DFT results

optB88-vdW//r2SCAN+rVV10 predicts that tricarbonyl(trimethylenemethane)ruthenium adsorbed on hydroxylated monoclinic HfO2(-111), with 2.3 terminal OH and 2.3 bridging OH per nm² (1.31 nm² cell) (remark: not checked against measurements) has an E_ads of the molecule (negative = bound) of -0.90 eV.

rev-vdW-DF2//r2SCAN+rVV10 predicts that tricarbonyl(cycloheptatriene)molybdenum adsorbed on a full inhibitor layer of 3-hexyne (bound by hexyne → C6H9* + ½ H2; 2.8 per nm²), less one molecule per cell, on TiN(100) (clean surface) (1.78 nm² supercell) (remark: not checked against measurements; its electronic state is in doubt) has an E_ads of the molecule (negative = bound) of -0.91 eV.